Computed values

When CaZnPBr (R-3m) is calculated with r2SCAN+rVV10, the E_form is -1.38 eV/atom.

We ran r²SCAN on CaPtSn4 (P21/m) and found that its reflectance at a wavelength of 450 nm is 62 %, its reflectance at a wavelength of 550 nm is 65 %, its reflectance at a wavelength of 633 nm is 67 % and its reflectance at a wavelength of 650 nm is 67 %.

When CuAl2-type iron distannide is calculated with r2SCAN with spin–orbit coupling, the magnetocrystalline anisotropy energy per unit volume is 0.68 MJ/m³ and the magnetic anisotropy energy (MAE) is 0.24 meV per magnetic atom.

We ran r²SCAN on Y5Ir2Sb (I4/mcm) and found that its L* is 74, its a* coordinate in CIELAB color space is 0.00, its color parameter b* is 3 and its metric chroma C*ab is 3.